Na on the Mo site (Na_Mo) in 2H-MoS2 was studied in HSE06, where its acceptor level (0/−1) above E_v equals 0.11 eV and its acceptor level (0/−1) below E_c equals 1.33 eV.
a 2-atom Rh cluster on bare α-MoO3(010) (unreacted with the surface) was studied in r²SCAN+rVV10 (remark: this method missed its lab check; an atom lies within the surface), where its energy of the heaped or upright form less the flat-lying form equals 0.26 eV.
one Cs atom on suspended graphene bearing a triple-vacancy defect was studied in HSE06+rVV10 on r²SCAN+rVV10 geometries (remark: not checked against measurements), where its E_b for penetration through the sheet, from the landing site equals 6.08 eV.
An In atom (neighbours O at 2.09, 2.09, 2.10, 2.15 and 2.33 Å; nearest metal Zn at 3.11 Å; 4.37 Å from the defect) at an O vacancy (charge +1; the missing O was bonded to 4 In; nearest metals In at 1.9 Å, In at 2.0 Å, In at 2.5 Å, Zn at 2.9 Å and In at 3.0 Å) in amorphous In-Zn oxide (In:Zn = 1:2) was studied in HSE06 on r²SCAN geometries (remark: not checked against measurements; a learned potential made the glass; it may ionize in a larger cell; this method's Ga and In couplings were 30 to 70% too small in two measured radicals; the isotropic part lacks core polarization; this form is never the stable one in HSE06), where its A_iso(¹¹⁵In) equals 37.1 MHz, its weakest principal hyperfine coupling to the indium-115 nucleus equals 36.3 MHz, its intermediate-magnitude principal value of the ¹¹⁵In hyperfine tensor equals 36.5 MHz and its A_max(¹¹⁵In) (hyperfine principal value of largest magnitude) equals 38.4 MHz.